DFT results

- Al adatom on Al-terminated D023 Al3Zr(103), ideal surface with the energetically preferred termination: DFT (PBEsol) (remark: not checked against measurements; this ideal face wouldn't be stable in equilibrium) effective formation energy (stoichiometric bulk reference, 300 °C) 0.08 eV
- Al₃Lu (Pm3̄m, #221), substitutional Al on the Lu sublattice paired with a single Lu vacancy: RPBE (remark: the same calculation in r2SCAN missed its lab check on diffusion in compounds) effective formation energy at 300 °C and exact stoichiometry 2.45 eV
- Al₅W (P6₃22, #182), substitutional W on the Al sublattice paired with a single Al vacancy: RPBE (remark: the same calculation in r2SCAN missed its lab check on diffusion in compounds) effective formation energy at 300 °C and exact stoichiometry 2.71 eV
- Si adatom on the Si/Zr-terminated (001) surface of C49 ZrSi₂, unreconstructed: RPBE (remark: not checked against measurements; this ideal face wouldn't be stable in equilibrium) effective formation energy (stoichiometric bulk reference, 300 °C) -0.71 eV
- PdSi (Pnma, #62), V_Pd: RPBE (remark: the same calculation in r2SCAN missed its lab check on diffusion in compounds) effective formation energy at 300 °C and exact stoichiometry 0.74 eV
- IrSi (Pnma), Si on Ir's site paired with one Ir vacancy: DFT (r2SCAN) (remark: this method missed its lab check on diffusion in compounds; the perfect crystal would probably distort at 0 K; the crystal distorts easily, so it may depend on the cell; may not be converged with the cell's size) effective formation energy at 300 °C and exact stoichiometry 5.11 eV
- Ta adatom on the Si-terminated C40 TaSi₂(101̄0) surface, most stable of the surface-atom displacements tried in the original surface cell: DFT (PBEsol) (remark: not checked against measurements; its lowest form is Ta on Si's site plus Si adatom; this form of the face wouldn't be stable in equilibrium) effective formation energy (stoichiometric bulk reference, 300 °C) 1.55 eV
- Pd₂Si (P6̄2m, #189), Siᵢ: RPBE (remark: not checked against measurements; the crystal distorts easily, so it may depend on the cell) effective formation energy at 300 °C and exact stoichiometry 0.47 eV
- the Si vacancy on Mo/Si-terminated A15 Mo3Si(211), ideal cut, lowest-energy termination: DFT (PBEsol) (remark: not checked against measurements; this ideal face wouldn't be stable in equilibrium) effective formation energy (stoichiometric bulk reference, 300 °C) 2.35 eV
- Ru atom adsorbed on the mixed Ru–Si termination of CsCl-type RuSi(211), unreconstructed: DFT (r2SCAN) (remark: not checked against measurements; its lowest form is Ru on Si's site plus Si adatom; may include the magnetism of the slab's underside; uses lower magnetic states in which it wasn't relaxed; this ideal face wouldn't be stable in equilibrium) effective formation energy (stoichiometric bulk reference, 300 °C) 2.07 eV
- Si adatom on Si-terminated fluorite NiSi2(311), ideal surface with the energetically preferred termination: DFT (PBEsol) (remark: not checked against measurements; which defect holds an off-stoichiometry is unsure; this ideal face wouldn't be stable in equilibrium) effective formation energy (stoichiometric bulk reference, 300 °C) -0.51 eV
- Al vacancy on Al/Au-terminated fluorite AuAl2(110), unreconstructed: RPBE (remark: not checked against measurements; this ideal face wouldn't be stable in equilibrium) effective formation energy (stoichiometric bulk reference, 300 °C) 0.37 eV
- Li atom adsorbed on the Al/Li-terminated (110) surface of L1_2 Al₃Li, most stable of the surface-atom displacements tried in the original surface cell: RPBE (remark: not checked against measurements; this form of the face wouldn't be stable in equilibrium) effective formation energy (stoichiometric bulk reference, 300 °C) -0.04 eV
- the Si vacancy on Si-terminated C40 VSi2(10-12), ideal cut, lowest-energy termination: DFT (PBEsol) (remark: not checked against measurements; uses lower magnetic states in which it wasn't relaxed; this ideal face wouldn't be stable in equilibrium) effective formation energy (stoichiometric bulk reference, 300 °C) 0.81 eV
- lanthanum vacancy at the silicon-terminated (112) face of LaSi₂ in the ThSi₂ structure, ideal surface with the energetically preferred termination: RPBE (remark: not checked against measurements; this ideal face wouldn't be stable in equilibrium) effective formation energy (stoichiometric bulk reference, 300 °C) 0.40 eV
- Y adatom on the mixed Si/Y-terminated YSi(001) surface (CrB structure), unreconstructed: RPBE (remark: not checked against measurements; uses lower magnetic states in which it wasn't relaxed; this ideal face wouldn't be stable in equilibrium) effective formation energy (stoichiometric bulk reference, 300 °C) 1.46 eV